Computed values

MnMgF6 (P-31c, No. 163) / r2SCAN+U / mh* (ab plane): 12 mₑ / hole eff. mass (c direction): 4.6 mₑ
BiErBa2O6 (C2/m, No. 12) / r2SCAN / m*h,b: 2.3 mₑ / hole eff. mass (c direction): 2.3 mₑ / hole effective mass perpendicular to the bc plane: 3.1 mₑ
MgScO(BO3) (Pnma) / r2SCAN / hole eff. mass (c direction): 2.4 mₑ / m*h,b: 3.2 mₑ / hole effective mass along a: 16 mₑ
Fr3Lu(PO4)2 (P-3m1) / r2SCAN / mh* (ab plane): 18 mₑ / hole eff. mass (c direction): 5.2 mₑ
Tl3PmY2S6 (C2/m) / r2SCAN+rVV10 / mh* (⊥ ab plane): 0.21 mₑ / hole effective mass along a: 0.57 mₑ / m*h,b: 0.57 mₑ
PuLi2GeSe4 (P2/m, No. 10) / r2SCAN / effective mass of holes at 2° to the c-axis: 0.68 mₑ / m*h,b: 0.76 mₑ / mh* (2° from a*): 1.6 mₑ
double perovskite BiSmSr2O6 / r2SCAN / m*h,b: 3.5 mₑ / valence-band hole effective mass at an angle of 10° to the reciprocal axis c*: 4.7 mₑ / mh* (10° from a): 4.9 mₑ
Ca2MnSe3 (Pnma) / r2SCAN / hole eff. mass (c direction): 1.4 mₑ / hole effective mass along a: 2.4 mₑ / m*h,b: 4.8 mₑ
NiK2F5 (P4/mmm, No. 123) / r2SCAN+U / hole eff. mass (c direction): 0.63 mₑ
Gd2H2I3Cl (P3m1) / r2SCAN+rVV10 / mh* (ab plane): 1.2 mₑ / hole eff. mass (c direction): 6.1 mₑ
Ta2CrO6 (C2/m, No. 12) / r2SCAN+U / m*h,b: 9.4 mₑ
Co2Li11O8 (Pmm2, No. 25) / r2SCAN+U / hole effective mass along a: 47 mₑ